Within HISS, oxygen vacancy containing a single hydrogen atom, low-density amorphous InGaZnO₄, 5.24 g/cc (remark: a learned potential made the glass; not checked against measurements) is found to have a standard deviation over sites of the reaction energy per H of filling the vacancy from H2 gas (charge 0 when empty and +1 when filled, Fermi level at the conduction band minimum) of 0.49 eV and a standard deviation over sites of the reaction energy per H of filling the vacancy from H2 gas (charge +2 when empty and +1 when filled, Fermi level at the conduction band minimum) of 0.50 eV.